DFT results

At the r2SCAN level, tetragonal Ca2CoPt4Ge3 (P-4m2, no. 115) shows an avg. Bader charge (Ca) of 1.45 e, an avg. Bader charge (Co) of 0.41 e, an avg. Bader charge (Pt) of -1.06 e and an avg. Bader charge (Ge) of 0.31 e.

At the r2SCAN level, tetragonal Sc2MoInC (P4/mmm, no. 123) shows an avg. Bader charge (Sc) of 1.55 e, an avg. Bader charge (Mo) of 0.18 e, an avg. Bader charge (In) of -1.26 e and an avg. Bader charge (C) of -2.03 e.

At the r2SCAN level, monoclinic Ca2MgAu2 (C2/m, no. 12) shows an avg. Bader charge (Ca) of 1.38 e, an avg. Bader charge (Mg) of 1.40 e and an avg. Bader charge (Au) of -2.08 e.

According to r²SCAN+rVV10, orthorhombic Cs2LiAsS4 (Fddd, no. 70) has an avg. Bader charge (Cs) of 0.84 e, an avg. Bader charge (Li) of 0.87 e, an avg. Bader charge (As) of 1.20 e and an avg. Bader charge (S) of -0.94 e.

At the r2SCAN level, CaSc2Pd4Ga (R-3m) shows an avg. Bader charge (Ca) of 1.34 e, an avg. Bader charge (Sc) of 1.60 e, an avg. Bader charge (Pd) of -1.20 e and an avg. Bader charge (Ga) of 0.25 e.

At the r2SCAN level, orthorhombic BaCa2IrO5 (Immm, no. 71) shows an avg. Bader charge (Ba) of 1.55 e, an avg. Bader charge (Ca) of 1.56 e, an avg. Bader charge (Ir) of 1.71 e and an avg. Bader charge (O) of -1.28 e.

According to r2SCAN, monoclinic In5Ga6Sn (C2/m, no. 12) has an avg. Bader charge (In) of 0.13 e, an avg. Bader charge (Ga) of -0.11 e and an avg. Bader charge (Sn) of -0.03 e.

According to r²SCAN+rVV10, gamma-GeSe (P63mc) has an avg. Bader charge (Ge) of 0.57 e and an avg. Bader charge (Se) of -0.57 e.

According to r2SCAN, triclinic Li4FeSbPo2O12 (P1, no. 1) has an avg. Bader charge (Li) of 0.90 e, an avg. Bader charge (Fe) of 1.93 e, an avg. Bader charge (Sb) of 3.09 e, an avg. Bader charge (Po) of 2.96 e and an avg. Bader charge (O) of -1.21 e.

At the r²SCAN+rVV10 level, orthorhombic NaAgCaCl4 (Imma, no. 74) shows an avg. Bader charge (Na) of 0.88 e, an avg. Bader charge (Ag) of 0.61 e, an avg. Bader charge (Ca) of 1.59 e and an avg. Bader charge (Cl) of -0.77 e.

According to r2SCAN, orthorhombic Mg2HF3 (Amm2, no. 38) has an avg. Bader charge (Mg) of 1.77 e, an avg. Bader charge (H) of -0.80 e and an avg. Bader charge (F) of -0.91 e.

According to r2SCAN, tetragonal Zr4TiNi (P4/mcc, no. 124) has an avg. Bader charge (Zr) of 0.61 e, an avg. Bader charge (Ti) of -0.66 e and an avg. Bader charge (Ni) of -1.78 e.

At the r2SCAN level, Sc6CrS8 (I4/mmm) shows an avg. Bader charge (Sc) of 1.72 e, an avg. Bader charge (Cr) of 1.22 e and an avg. Bader charge (S) of -1.44 e.

According to r²SCAN+U, tetragonal SrCrF4 (I4/mcm, no. 140) has an avg. Bader charge (Sr) of 1.73 e, an avg. Bader charge (Cr) of 1.57 e and an avg. Bader charge (F) of -0.83 e.

At the r2SCAN level, hexagonal Gd2CBr (P63/mmc, no. 194) shows an avg. Bader charge (Gd) of 1.53 e, an avg. Bader charge (C) of -2.20 e and an avg. Bader charge (Br) of -0.85 e.

At the r2SCAN level, monoclinic BiRuO4 (P21/c, no. 14) shows an avg. Bader charge (Bi) of 2.08 e, an avg. Bader charge (Ru) of 2.12 e and an avg. Bader charge (O) of -1.05 e.

At the r²SCAN+rVV10 level, Ag2HgSCl2 (Cmc21) shows an avg. Bader charge (Ag) of 0.55 e, an avg. Bader charge (Hg) of 0.63 e, an avg. Bader charge (S) of -0.49 e and an avg. Bader charge (Cl) of -0.62 e.

According to r2SCAN, cubic Nd4MgIr (F-43m, no. 216) has an avg. Bader charge (Nd) of 0.76 e, an avg. Bader charge (Mg) of -0.67 e and an avg. Bader charge (Ir) of -2.34 e.

At the r²SCAN+rVV10 level, monoclinic KTlGe2Cl6 (C2/c, no. 15) shows an avg. Bader charge (K) of 0.87 e, an avg. Bader charge (Tl) of 0.76 e, an avg. Bader charge (Ge) of 1.12 e and an avg. Bader charge (Cl) of -0.64 e.

At the r²SCAN+rVV10 level, monoclinic Pd(BF4)F (C2/c, no. 15) shows an avg. Bader charge (Pd) of 1.23 e, an avg. Bader charge (B) of 2.52 e and an avg. Bader charge (F) of -0.75 e.

According to r2SCAN, TiCuSiP (P4/nmm) has an avg. Bader charge (Ti) of 1.44 e, an avg. Bader charge (Cu) of 0.16 e, an avg. Bader charge (Si) of -0.50 e and an avg. Bader charge (P) of -1.10 e.

At the r²SCAN+U level, triclinic Bi2MnF12 (P1, no. 1) shows an avg. Bader charge (Bi) of 2.66 e, an avg. Bader charge (Mn) of 2.28 e and an avg. Bader charge (F) of -0.63 e.

At the r2SCAN level, trigonal Hf3NbAl2C2 (P3m1, no. 156) shows an avg. Bader charge (Hf) of 1.55 e, an avg. Bader charge (Nb) of 1.07 e, an avg. Bader charge (Al) of -0.73 e and an avg. Bader charge (C) of -2.13 e.

At the r2SCAN level, tetragonal MnPt9Sn2 (P4/mmm, no. 123) shows an avg. Bader charge (Mn) of 1.13 e, an avg. Bader charge (Pt) of -0.40 e and an avg. Bader charge (Sn) of 1.24 e.